Calculated properties

Formula  System  Theory  Remark  Result
gas-phase reaction MoI4 → MoI3 + I  -  ωB97M-V//PBE0-D3(BJ)  unsure, as CCSD(T) disagrees  enthalpy of bond dissociation at 298 K 190.9 kJ/mol; ΔG (298 K, 1 bar) 148 kJ/mol; ΔG (500 K, 1 bar) 116 kJ/mol; ΔG (700 K, 1 bar) 85 kJ/mol
amorphous In-Ga-Zn-O (In:Ga:Zn = 4:2:3)  Zn atom (neighbours O at 1.87, 1.96, 1.99 and 2.13 Å; nearest metal Zn at 3.12 Å), undefected host, quenched structure no. 6  DFT (r2SCAN)  not checked against measurements; a learned potential made the glass  Zn 1s binding energy shift in the initial-state approximation, relative to the Zn mean in the pristine film 0.23 eV